First-principles data

- fcc Cu(111) / ≈20 Å melt-quenched a-TaN / fcc Cu(111), energy minimum of 3 small configurations, bottom-up stacking, close-packed rows parallel, lead orientations aligned: r²SCAN (remark: this method missed its lab check; a learned potential made the glass) W_sep (rigid) at the weakest rigid cut 2.66 J/m², work of separation with relaxation, at the weakest rigid cut 1.78 J/m², unrelaxed work of separation of the lower Cu/TaN interface 2.66 J/m², unrelaxed work of separation of the TaN/upper Cu interface 3.27 J/m²
- interstitial O near the interface of SiO2 on Si(110), 0.7 Å into the Si from interface 1, bonded to 2 Si at charge 0: TASK (remark: one site in one model; shallow levels aren't counted) equilibrium charge state for any Fermi level position in the Si gap 0.00 e
- IGZO (space group P2/m, #10), Nᵢ, ordered-cation model, N↑ − N↓ equivalent to 2 μB at q = +1 and 1 μB at q = 0, q = +1 not in its lowest-energy configuration but a metastable one: DD-r2SCAN (remark: one charge is never the lowest (negative U); such barriers missed their lab check, and real ones can be far lower) Marcus barrier for electron capture in charge state +1 0.01 eV, hole capture barrier from Marcus theory (initial charge state 0) 0.17 eV
- Σ5 (310)[001] symmetric tilt grain boundary in rock-salt TiC: r²SCAN (remark: not checked against measurements) GBE 2.71 J/m², excess volume per unit area 0.51 Å
- formation of [MoO₃(C₆H₅O)]⁻ and H₂O from [MoO₃(OH)]⁻ and C₆H₆O in aqueous media, ligand, in any protonation state: phenolate: ωB97M-V/C-PCM//B3LYP-D4 with no outer waters (remark: not checked against measurements, and ωB97M-V/SMD's mean absolute error on binding constants is 8.1 log units) logarithm of the equilibrium constant (log_10 K) at 25 °C -2.1
- hexafluorobutadiene adsorbed on amorphous SiO2 with 4.1 Si-CH3 per nm², coverage 0.69 × 10¹⁴ cm⁻², molecular state: ωB97M-V//r2SCAN+rVV10 (remark: not checked against measurements; one small patch, and a learned potential made the glass; at best metastable, as a reacted form is lower in r2SCAN+rVV10) adsorption energy (negative if bound) -0.69 eV
- reaction Ir(MeCp)* → Ir* + (MeCp)* on Ir(111): harmonic transition-state theory on rev-vdW-DF2 (remark: this method missed its lab check on barriers; DFT didn't follow the whole path) 200 °C forward rate constant, log10(k/s⁻¹) -1.8, 300 °C forward rate constant, log10(k/s⁻¹) 0.4, 400 °C forward rate constant, log10(k/s⁻¹) 1.9, log10(k_rev/s⁻¹) at 300 °C, per site at unit coverages 7.9
- amorphous Si₃N₄ bearing 4.3 NH₂ groups and 4.3 NH groups per square nanometer, surface N atom (bonded to 3 H and Si; donating 2 H bonds to Cl, donating an H bond to N; 0.9 Å below the adsorbate-free surface's top heavy atom) beside intact adsorbed TaCl5, adsorbate coverage of 0.86 per nm²: r2SCAN+rVV10 (remark: one small patch, and a learned potential made the glass; the surface is metastable, as it has a lower form; a bond of the surface opens) minimum N–H bond length 1.02 Å, d_max(N–H) 1.08 Å, d_N-Si 1.81 Å, r(H···N) as hydrogen-bond donor 1.65 Å, shortest H···Cl distance as hydrogen-bond donor 2.17 Å
- one In interstitial in porous carbon-doped oxide (SiCOH) with a methyl-to-Si ratio of 2/3, charge q = +1, average of all cells: r²SCAN (remark: the glass is a bond-switching model) Bader charge of In at the start of migration 0.88 e, net spin moment at the start of migration 0 Bohr magnetons, d_min(In–X), X = any atom, migration initial state 2.65 Å, lattice strain energy of the amorphous network before the migration jump 0.43 eV
- a-InGaZnO (In:Ga:Zn = 1:1:4), H atom (neighbours Zn at 1.80 Å (which has 3 O), Zn at 1.87 Å (4 O); nearest O at 2.13 and 2.31 Å) with the most spin in its sphere at an O vacancy holding two H (charge +1; as two H on metals; the missing O was bonded to 2 In and 2 Zn; nearest metals Zn at 2.0 Å, In at 2.0 Å, Zn at 2.2 Å, In at 2.9 Å and Ga at 3.0 Å): r²SCAN (remark: a learned potential made the glass; the structure isn't a minimum in HSE06; this form is never the stable one in HSE06) s-channel spin population in the atom's projector augmented-wave sphere 0.188 electrons
- hydrogenated amorphous silicon carbon nitride (SiCN:H) with 39 at.% H (model composition Si₃₆N₂₂C₂₈H₅₄), one H2O molecule, TS structure, migration bottleneck in one model cell, d(center–nearest atom) = 1.94 Å in the pristine glass, shortest contact r(H···H) = 1.90 Å: r2SCAN+rVV10 (remark: the glass is a bond-switching model; for the intact gas, which may also react with the glass) 7th highest harmonic vibrational wavenumber of the guest in the rigid glass 200 cm^-1, 8th highest harmonic vibrational wavenumber of the guest in the rigid glass 170 cm^-1
- reaction C2* → 2 C* on Si-terminated tetragonal MoSi2(112): harmonic transition-state theory on rev-vdW-DF2 (remark: this method missed its lab check on barriers; the surface itself rearranges; a much lower path may exist) 200 °C forward rate constant, log10(k/s⁻¹) -7.8, 300 °C forward rate constant, log10(k/s⁻¹) -4.1, 400 °C forward rate constant, log10(k/s⁻¹) -1.5, log10(k_rev/s⁻¹) at 300 °C, per site at unit coverages 0.4